Calculated properties

With r²SCAN+rVV10, we obtain for the etch step (*O)Si(CH3)3 + HF(g) + H2O(g) → (*O)SiF(CH3)2 + CH4(g) + H2O(g) (HF replacing CH3, with H2O as the proton's relay) on α-cristobalite SiO2(101) with 2.4 OSiMe3 and 2.4 OH per nm² (1.63 nm² cell) an equilibrium length of the newly formed Si-F bond in the optimized product structure of 1.60 angstrom. Calculations on the reaction MoO2F* → MoO2* + F* on Mo(110) precovered with 10.7 O per nm² (1.12 nm² cell) with RPBE//rev-vdW-DF2 (remark: the layer has a lower arrangement that the search missed; the barrier may be too high, as the path starts above the reactants' lowest state; the surface itself rearranges; the layer rearranges into a higher form than its reference, and a lower one may exist) yield a transition-state destabilisation relative to the clean surface, both energies referenced to the gas (positive = less stable) of 3.18 eV. Calculations on La/V co-substituted anatase TiO₂ with 1 La and 1 V on the Ti sublattice per 8 f.u. (most stable of the configurations considered, cell and ions relaxed without stress, Cm (No. 8), a ≤ b along the ideal anatase axes) with r²SCAN+rVV10 (remark: not checked against measurements; functionals give different space groups; includes local shifts around the defects) yield an average Ti polar off-centering along a of 0.062 angstrom, an avg. Ti polar shift ∥ b of 0.000 angstrom and a mean Ti polar displacement along the c axis of 0.054 angstrom. With DFT-r2SCAN, we obtain for a carbon dangling bond with three silicon back bonds near the interface between SiO₂ and the polar surfaces of 4H-SiC (0.8 Å into the 4H-SiC from interface 2, the C face, (000-1), of 4H-SiC against SiO2, total charge 0, reaction: C-H + H′2 → C-H′ + HH′) (remark: one path at one site in one model; the same calculation in HSE06 missed its lab check) a forward activation energy of 3.59 eV, an activation energy for the reverse reaction, Ea,r of 3.59 eV and an EFS − EIS of 0.00 eV.